DFT results

compound; space group; system; functional; remark; result
CsGeBrI2; P1; neutral Ge vacancy, 30-atom cell; HSE06 hybrid DFT; -; "calculated largest eigenvalue gap in the neighborhood of the Fermi level 1.165 eV; calculated electronic gap between occupied and empty levels 0.000 eV"
monoclinic IrMg2Zn2(001) slab; C2/c; film 9.9 angstroms in thickness; HSE06 hybrid DFT; -; electronic DOS in a window of about ±0.2 eV centered on the Fermi energy 0.266 states/eV per atom
CsYSnCl6; P312; (11-20) surface, 14.3 Å film; DFT (PBEsol); -; electron affinity 2.7 eV
monoclinic PtS5Sn3Te3; Cm; point defect In_Sn (site 1 of 3), 1 out of 6; optB88-vdW; -; electronic DOS in a window of about ±0.4 eV centered on the Fermi energy 0.252 states/eV per atom
Co2NiCuAl4; Pmm2; Rh substituting for Co (site 1 of 2), 1 in 8; SevenNet-l3i5 (machine-learned potential); -; ΔE_sub -0.9 eV
LaPtAs; I41md; -; r2SCAN meta-GGA; -; atomic volume 23 Å3/atom
full-Heusler AuBa2Sb(110) slab; -; film 14.3 angstroms in thickness; r²SCAN+D3(BJ); -; calculated band gap E_g 0.7 eV
orthorhombic GeS2; Fdd2; point defect Br_S (site 1 of 3), 1 out of 24; r2SCAN meta-GGA; -; "a-axis lattice constant 11.84 Å; b-axis length 23.04 Å; c lattice constant 7.073 Å; average distance from the dopant site to its 2 nearest neighbors 2.760 Å; relative change in volume per atom -4.290 %"
orthorhombic AsCdPSi; I212121; point defect Ga_Si, 1 out of 10; HSE06 hybrid DFT; -; "calculated largest eigenvalue gap in the neighborhood of the Fermi level 1.786 eV; calculated electronic gap between occupied and empty levels 0.000 eV"
Cr2InTe4; I41/amd; Sn substituting for Cr, 1 in 8; HSE06 hybrid DFT; -; ΔE_sub 1.2 eV
S5Se5Sn4Ti; -; point defect S_Se^× (site 5 of 5) in a sheet, 30-atom supercell; DFT-LDA; doubtful; electron affinity 6.0 eV
orthorhombic AlRh3Zn2(010) slab; Cmmm; film 6.3 angstroms in thickness; PBEsol+DMFT; -; "largest long-lived d-shell local moment in the paramagnetic state 0.101 μB; maximum equal-time d-shell moment 1.102 μB; quasiparticle mass enhancement 1/Z 1.197"
orthorhombic AsRhS(010) slab; Pmn21; film 9.4 angstroms in thickness; SOGGA; doubtful; work function φ 4.6 eV
CoPdNi3; Cm; -; HSE06 hybrid DFT; -; calculated band gap E_g 0.0 eV
tetragonal Ga3PdSc4(110) slab; P4/mmm; film 4.7 angstroms in thickness; HSE12; doubtful: the k-mesh, or the interpolation on it, may be too coarse; work function φ 3.9 eV
tetragonal AlNb2Ru3(110) slab; P4/mmm; film 8.7 angstroms in thickness; DFT (PBEsol); doubtful; electronic DOS in a window of about ±0.2 eV centered on the Fermi energy 0.532 states/eV per atom
monoclinic NbSe4V; C2/m; -; DFT-LDA; doubtful: it includes the strain energy of another functional's geometry; mixing energy relative to NbSe2 and VSe2 in the P63/mmc structure 14.37 meV/atom
tetragonal CaGaZn3(100) slab; I4mm; film 6.3 angstroms in thickness; r2SCAN meta-GGA; -; "mean nearest-neighbor separation 2.603 Å; film thickness measured between the outermost atomic centers 4.742 Å; minimum interatomic distance 2.418 Å"
tetragonal GeHfV(001) slab; P4/nmm; film 21.6 angstroms in thickness; WC; -; calculated band gap E_g 0.0 eV
rhombohedral CdHgO2(11-20) slab; R-3m; film 3.5 angstroms in thickness; TPSS; doubtful: it includes the strain energy of another functional's geometry; surface formation energy 0.3 J m-2
cubic CrNb; Pm-3m; point defect Cr_Nb^×, Cr-rich case, periodic cell with 32 atoms; DFT (PBEsol); -; energy of formation 0.5 eV
monoclinic Al2InN4Ti; Pm; -; mBEEF; -; magnetization M 0.1 μB per atom
rhombohedral Bi2Cs2CuK3; R3m; -; HSE06 hybrid DFT; -; formation energy -0.4 eV per atom
rhombohedral Fe8MgSc3; R3m; point defect V_Fe^× (site 2 of 4), 36 atoms per supercell, pure elements as reference; r2SCAN meta-GGA; doubtful: it includes the strain energy of another functional's geometry; energy of formation 2.3 eV
trigonal Br6CsMnSc; P312; point defect Cl_Br, with 16.7% chlorine; rSCAN; -; "net spin magnetisation per cell 5 μB; maximum site-projected spin moment 4.486 μB"
KAg2; P63/mmc; Rb substituting for K, 1 in 12; HSE06 hybrid DFT; -; ΔE_sub 0.2 eV
monoclinic Ba2MgO7Si2; -; point defect Fe_Si, 1 out of 8; optB88-vdW; -; "net spin magnetisation per cell 4 μB; maximum site-projected spin moment 2.928 μB"
tetragonal AlNi8(001) slab; I4/mmm; film 5.2 angstroms in thickness; r2SCAN meta-GGA; -; magnetization M 0.5 μB per atom
monoclinic C2Ge5Si7; C2; -; HSE06 hybrid DFT; -; "calculated largest eigenvalue gap in the neighborhood of the Fermi level 1.024 eV; calculated electronic gap between occupied and empty levels 1.024 eV"
La2GeI2; P-3m1; sheet, 2 layers; r²SCAN+D3(BJ); -; IP 5.1 eV
monoclinic Ge4S3Sn3Te4; Cm; point defect V_S^× (site 1 of 3), 42 atoms per supercell, pure elements as reference; DFT (PBEsol); -; energy of formation 2.2 eV
cubic Cu4InTb; F-43m; point defect Sc_Tb, 1 out of 4; PBEsol+SOC; -; "electronic DOS in a window of about ±0.4 eV centered on the Fermi energy 0.903 states/eV per atom; net spin magnetisation per cell 17.89 μB; maximum site-projected spin moment 5.691 μB; largest magnitude of the atomic orbital moment μ_L 1.857 μB"